Crystal, Space group, System, Method, Remark, Total spin moment ms of the cell [μ_B], Maximum atom-resolved spin moment [μ_B]
GeSi3O8, Immm, "Bi substituting for Si (site 1 of 2), 1 in 9", PBE+D3, doubtful, 0.332, 0.080
MnP₂GeSe₆, -, "neutral Se on the P site in a sheet, supercell size: 30 atoms", PBEsol, -, 14, 3.811
FeTeSe, Pmn2₁, "neutral vacant Fe site, supercell size: 24 atoms", MS2, "doubtful: the moment doesn't fit the electron count, so bands are partly filled on this k-mesh", 1.846, 0.473
strontium silver arsenide SrAgAs, P6₃/mmc, "Pb substituting for Ag, 1/8 substitution", PBEsol, doubtful, 0.177, 0.024
LiH₂N, C2, "O substituting for N, 1/8 substitution", BLYP, doubtful, 0.119, 0.024
yttrium scandium nitride YSc₄N₅, R3̄m, "Si substituting for N (site 1 of 3), 1/15 substitution", PBEsol, doubtful, 0.150, 0.027
ordered BaZr₀.₅Ti₀.₅O₃, P4mm, "N substituting for O (next to 2 Zr), 1/24 substitution", PBE, -, 1, 0.540
Al2AsP, P-4m2, "neutral P vacancy, 64-atom cell", LDA, "doubtful: the moment doesn't fit the electron count, so bands are partly filled on this k-mesh", 0.861, 0.035
M'-type YTaO₄, -, "neutral vacant Y site, supercell size: 24 atoms", optB88-vdW, -, 3, 0.441
ordered In₀.₅Ga₀.₅S₀.₅Se₀.₅, R3m, "Cl substituting for S (next to 3 In), 1/8 substitution", r²SCAN+D3(BJ), "doubtful: the moment doesn't fit the electron count, so bands are partly filled on this k-mesh", 0.711, 0.055
zinc-blende AlN, -, "neutral vacant N site, supercell size: 54 atoms", r2SCAN, -, 1, 0.016
ZrO2, Pca21, "N substituting for O (3-fold site), 6.25% N", r2SCAN, -, 1, 0.554
trigonal Se, P3₂21, "Sb at a substitutional site, +1.6% equibiaxial strain parallel to (0001), Sb doping level 3.7%", LDA, doubtful, 0.000, 0.000
ordered Ge₁.₅Si₁.₅N₄, P6̄, "neutral vacant Ge site, supercell size: 28 atoms", PBEsol, -, 3.935, 0.603
rutile TiO2, P42/mnm, "H substituting for O, 1 in 16", r²SCAN+D3(BJ)-ATM, -, 0.983, 0.168
ordered InTe₀.₂₅Se₀.₅S₀.₂₅, P3m1, "P substituting for S, 1/4 substitution", HSE06, doubtful, 0.500, 0.149